- Sr₃Ca₄Sn₃N₂ in No. 65: r2SCAN meta-GGA real relative permittivity (n² − k²) at 633 nm 7.0, ε_2 at 633 nm 10
- CaY₃S₄ in No. 47: r2SCAN meta-GGA real relative permittivity (n² − k²) at 633 nm -5.5, ε_2 at 633 nm 2.3
- SrNi₂As₂ in No. 139: r2SCAN meta-GGA real relative permittivity (n² − k²) at 633 nm -1.7, ε_2 at 633 nm 8.3
- La₂Pd₄AgSi₃ in No. 115: r2SCAN meta-GGA real relative permittivity (n² − k²) at 633 nm -1.4, ε_2 at 633 nm 11
- Y₄CoAu₃ in No. 123: r2SCAN meta-GGA real relative permittivity (n² − k²) at 633 nm -2.0, ε_2 at 633 nm 8.0
- Sc₂RhGeSi in No. 12: r2SCAN meta-GGA real relative permittivity (n² − k²) at 633 nm 5.8, ε_2 at 633 nm 17
- SrGe2As2 in R-3m: r2SCAN+rVV10 real relative permittivity (n² − k²) at 633 nm 19, ε_2 at 633 nm 15
- MgNiB₄ in No. 55: r2SCAN meta-GGA real relative permittivity (n² − k²) at 633 nm 6.9, ε_2 at 633 nm 12
- Y₂PtCu₃ in No. 25: r2SCAN meta-GGA real relative permittivity (n² − k²) at 633 nm -7.5, ε_2 at 633 nm 9.9
- HfZn₁₂ in No. 139: r2SCAN meta-GGA real relative permittivity (n² − k²) at 633 nm 6.5, ε_2 at 633 nm 31
- ZrTaSb in No. 139: r2SCAN meta-GGA real relative permittivity (n² − k²) at 633 nm 4.4, ε_2 at 633 nm 25
- ThCrB₄ in No. 55: r2SCAN meta-GGA real relative permittivity (n² − k²) at 633 nm 9.3, ε_2 at 633 nm 16
- Ag₂ZnGeTe₄ in No. 121: r2SCAN+rVV10 real relative permittivity (n² − k²) at 633 nm 8.9, ε_2 at 633 nm 4.2
- LaRhCuAl5 in Imm2: r2SCAN meta-GGA real relative permittivity (n² − k²) at 633 nm -0.03, ε_2 at 633 nm 24
- Zr₂Fe₃Cu in No. 194: r2SCAN meta-GGA real relative permittivity (n² − k²) at 633 nm -3.7, ε_2 at 633 nm 26
- La₂Ga₃ in No. 64: r2SCAN meta-GGA real relative permittivity (n² − k²) at 633 nm 2.8, ε_2 at 633 nm 28
- LaNiSn₂ in No. 63: r2SCAN meta-GGA real relative permittivity (n² − k²) at 633 nm 1.9, ε_2 at 633 nm 17
- Ba₄LaSn₃O₁₂ in No. 229: r2SCAN meta-GGA real relative permittivity (n² − k²) at 633 nm 3.3, ε_2 at 633 nm 0.20
- Pt₈InGa₂ in No. 12: r2SCAN meta-GGA real relative permittivity (n² − k²) at 633 nm -6.7, ε_2 at 633 nm 21
- La₂Pd₂Pt₄P in No. 139: r2SCAN meta-GGA real relative permittivity (n² − k²) at 633 nm -1.5, ε_2 at 633 nm 13
- Cu₁₃Al₃ in No. 38: r2SCAN meta-GGA real relative permittivity (n² − k²) at 633 nm -12, ε_2 at 633 nm 4.5
- Zr6CON2 in R3: r2SCAN meta-GGA real relative permittivity (n² − k²) at 633 nm 1.2, ε_2 at 633 nm 14
- CaNiRhSi₂ in No. 119: r2SCAN meta-GGA real relative permittivity (n² − k²) at 633 nm -3.4, ε_2 at 633 nm 11
- Ta6NiAu in Pm-3: r2SCAN meta-GGA real relative permittivity (n² − k²) at 633 nm -0.68, ε_2 at 633 nm 34